First-principles data

1. clean Si(001)-(2×1) surface with P as the topmost atomic layer, neutral As atom on Si's site, 2.36 nm² cell: HSE06-D3(BJ)//r²SCAN+rVV10 (remark: r2SCAN+rVV10 missed its lab check; its electronic state is in doubt) segregation energy to the 2nd atomic layer from the 9th (negative = energetically favored) 0.00 eV, ΔE_seg (L9 → L3, trough site between dimer rows), <0 favourable 0.04 eV, segregation energy from the ninth to the third atomic layer (under a dimer row), negative if favourable -0.31 eV, energy of the atom in the fourth layer between the dimer rows relative to the ninth layer 0.03 eV, segregation energy to the 4th atomic layer from the 9th, under a dimer row (negative = energetically favored) -0.20 eV, E(layer 6) − E(layer 9) -0.06 eV
2. reaction TiCpCl3(g) + 5/2 [AlCl3]2(g) + 15/2 H2(g) → Al3Ti(s) + AlCp(g) + AlCl3(g) + 15 HCl(g): ωB97M-V with measured sublimation enthalpies and rev-vdW-DF2's formation energy of the solid (remark: this method missed its lab check) ΔH_r at 298 K 18.88 eV
3. amorphous In-Ga-Zn-O (In:Ga:Zn = 2:1:2), O atom (bonded to 1 In, 1 Ga and 1 Zn; to 2 In, 1 Ga and 1 Zn without the defect; 2.99 Å from the defect) at an O vacancy (charge +2; the missing O was bonded to 2 Ga and 1 Zn; nearest metals Zn at 2.1 Å, Ga at 2.3 Å, Ga at 2.8 Å, Zn at 3.1 Å and In at 3.1 Å): r2SCAN meta-GGA (remark: not checked against measurements; a learned potential made the glass; without the cell's charged background, about 0.2 eV higher per unit of positive charge; with the core hole its sign may differ) initial-state O 1s binding energy relative to the average for oxygen in the defect-free film -0.07 eV, change in the atom's initial-state O 1s binding energy on introducing the defect -0.08 eV
4. 4H-CSi, Mo on the C site, 4H polytype, hexagonal (h) C site, charge +2, Mo relaxed off the site, like an interstitial beside a vacancy: HSE06 hybrid DFT (remark: from a small supercell, whose images affect the defect strongly) d(Mo–Si) for the nearest Si atom among the neighbours of Mo and of its original site 2.18 Å, Mo–Si stretching force constant for the nearest Si among the neighbors of Mo and of its initial site 20.7 eV/Å², length of each of the 2 shortest Mo–C contacts, counting neighbors of Mo and of its unrelaxed position 2.22 Å, Mo–C bond-stretching force constant k (2 closest C among the neighbours of Mo and of its original site) 10.6 eV/Å², molybdenum–silicon separation (2nd–3rd closest Si atoms neighbouring Mo or its initial position) 2.32 Å, k_stretch(Mo–Si) for the 2nd–3rd nearest Si neighbouring Mo or its starting site 12.3 eV/Å²
5. monoclinic ZrO2 [P21/c], C on O's site, charge +3, spin 1/2, on the O site with 3 Zr at a mean 2.09 Å, about C1 symmetry, nucleus: Zr with 6 O at 2.03 to 2.32 Å and 1 C at 2.48 Å, 2.48 Å from the atom with the most spin: r²SCAN on HSE06 geometries (remark: the isotropic part is numerically unsure by about 3 MHz; the isotropic part lacks core polarization; in a test radical the isotropic part was over 25% off the all-electron value) ⁹¹Zr isotropic hyperfine coupling constant -35.2 MHz
6. free pair of neutral aluminum and rhenium atoms, lowest electronic state found, relative to the separate atoms: scalar-relativistic PBE0 (remark: not checked against measurements) two-body interaction energy at 0.6 Å separation 767.5 eV, two-body interaction energy at 0.7 Å separation 451.8 eV, two-body interaction energy at 0.8 Å separation 280.9 eV
7. amorphous Ga-Zn mixed oxide with a molar Ga-to-Zn ratio of 1:2, Ga atom (bonded to 4 O; 3.76 Å from the defect) at an O vacancy (charge +2; the missing O was bonded to 1 Ga and 2 Zn; nearest metals Zn at 2.1 Å, Ga at 2.5 Å, Zn at 2.5 Å, Ga at 2.6 Å and Ga at 3.7 Å): HSE06 on r²SCAN geometries (remark: such values missed their lab check; a learned potential made the glass) NQCC C_Q for Ga-71 9.1 MHz
8. H interstitial in amorphous In-Zn-O (In:Zn = 1:3), mean over sites: HSE06 hybrid DFT (remark: a learned potential made the glass; not checked against measurements; some of its traps are shallow in r2SCAN, and may ionise in a larger cell) energy of a hydroxyl with two nearby trapped electrons relative to the hydride in charge state -1 -0.14 eV
9. gas-phase reaction GeCl(OiPr)3 → Ge(OiPr)3 + Cl: PBE0-D3(BJ) d(Ge-Cl) to the leaving ligand in the reactant 2.155 Å, summed Wiberg-Mayer bond order to the departing ligand 0.81, k_rel (relaxed force constant) of the bond undergoing dissociation 228 N/m, q_Bader(LG), reactant (LG = leaving group) -0.58 e, electronic dissociation energy to unrelaxed fragments 424 kJ mol⁻¹
10. amorphous In-Ga-Zn-O (In:Ga:Zn = 2:1:1), O atom (neighbours Ga at 1.86 Å (which has 4 O), Zn at 2.04 Å (5 O), In at 2.18 Å (6 O), In at 2.46 Å (6 O)), defect-free, quenched sample 7: HSE06 ΔSCF on r²SCAN geometries (remark: not checked against measurements; a learned potential made the glass) O 1s XPS binding energy shift vs. the mean over O atoms in the defect-free film -0.36 eV
11. (2×2)-O_fcc/Ir(111) at θ_O = 0.25, C atom (in C2H5; bonded to 3 H and C) of reacted AlEt3 (split into C4H10Al (on Ir and O) and C2H5 (on O)), coverage 0.98 per nm²: RPBE ΔSCF on r²SCAN+rVV10 geometries (remark: not checked against measurements; other products may be lower) core-level C 1s binding-energy shift (relative to C bonded to 3 H and C in gaseous AlEt3, after adding the adsorbate-free surface's work function) -0.70 eV
12. the reaction Mo(acac)3(g) + 9/4 Zn(C2H5)2(g) → Mo(s) + 9/4 Zn(g) + 9/4 CHCCCH(g) + 9/2 C2H4(g) + 6 CO(g) + 21/2 H2(g), acac: acetylacetonate: ωB97M-V with measured sublimation enthalpies (remark: this method missed its lab check) ΔH_r at 298 K 21.59 eV